HSE06 hybrid DFT gives CdGaSbTe (R3m, rhombohedral) a magnetization M of 0.00 μB per atom.
r2SCAN meta-GGA gives CsGdCdSe3 (Cmcm, orthorhombic) a formation energy from the elements of -1.60 eV/atom.
r2SCAN meta-GGA predicts that Fe4Al (I4/m) has a formation energy from the elements of -0.13 eV/atom.
HSE06 hybrid DFT predicts that LuSbO4 (P21/c, monoclinic) has a formation energy from the elements of -2.43 eV/atom.
linear response in r²SCAN predicts that ScHf3 (Cmcm, orthorhombic) has an EPC constant λ of 0.32.
derived from AMSET without the carriers' screening of phonons (r²SCAN's bands fitted to HSE06's, with spin-orbit coupling), and from the phonons' Boltzmann equation (r²SCAN+rVV10) predicts that lead hexathiohypodiphosphate (P21/c, monoclinic) has a dimensionless figure of merit at 600 K, optimized over hole concentration, with the phonon thermal conductivity scaled from 300 K of 0.438.
r2SCAN meta-GGA gives a (013) slab of Y3Te2 (Pnma, orthorhombic) a work function of 3.05 eV.
r²SCAN, intrinsic part, bands filled at 300 K predicts that Hf2MoPd (Fm-3m, cubic) has an intrinsic spin Hall conductivity calculated with r²SCAN of 208 ħ/e S/cm and an unconventional spin Hall conductivity (r²SCAN, spin polarisation along the spin flow) of 0 ħ/e S/cm.